Computed values

Br2 Mn1 (No. 12), at p = 0.5 GPa
functional: PBE
maximum local spin moment: 4.281 μB
lab value: Br2 Mn1 (CdI2 type, P-3m1) at ambient pressure: ordered moment = 5 μB (for Mn)

Cu3 Mg1 S2 Se2 (No. 156)
functional: PBE
formation energy: -0.4 eV atom⁻¹

SnGe7 (P-43m)
functional: MACE-MPA-0 (machine-learned potential)
incompressibility: 65 GPa

In4 N7 Y3 (No. 12), at the lattice parameters of Y3Sc4N7
functional: mBJ
CBM effective mass: 0.25 m₀

cubic perovskite BiAlO3 (Pm-3m), at 2.5 GPa
functional: PBE
density ρ: 8.751 g cm⁻³
mean nearest-neighbor separation: 2.045 angstrom
smallest separation between any bismuth atom and another atom: 2.671 angstrom
lab value: BiAlO3 (perovskite, R3c) at ambient pressure: density = 8.201 g/cm³ (from unit-cell volume)

O2 Se1 Y2 (No. 139), at p = 3 GPa
functional: PBEsol
relative volume change: -3.070 %

Ag3 Ir1 (No. 25), at the lattice parameters of CoAg3
functional: PBEsol
near-Fermi-level density of states (DOS, window half-width ≈ 0.2 eV): 0.728 states/eV per atom

CdMnTa2O7 (Ima2)
functional: r2SCAN
maximum local spin moment: 4.590 μB

MoSeTe (P-6m2), -3% biaxial strain in the (0001) plane
functional: rev-vdW-DF2
remark: without LO-TO splitting
highest-frequency Γ mode without LO–TO splitting: 340 1/cm

O3 Sr1 Ti1 (No. 99)
functional: rigid-ion Morse (force field)
ΔE relative to R3m: 0.00 meV atom⁻¹

Ga5AlP6 (Cm), +2% biaxial strain in the (001) plane
functional: GLLB-SC
CBM effective mass: 0.19 m₀

Mo2 Nb1 Re1 S8, two-dimensional structure, isotropic in-plane strain of +1%
functional: HSE06
VBM depth below vacuum: 6.0 eV

Cu3 Fe1 (No. 225)
functional: r2SCAN
magnetic moment: 0.8 μB per atom

Hf3ZrO8 (P-4m2), -1.5% biaxial strain in the (100) plane
functional: PBE
V/N: 11 Å^3/atom

Cd1 Pb1 Se1 Te1 (No. 160)
functional: HSE06
calculated E_gap: 0.5 eV

Al4 C5 W1 (No. 166)
functional: PBEsol
near-Fermi-level density of states (DOS, window half-width ≈ 0.2 eV): 0.423 states/eV per atom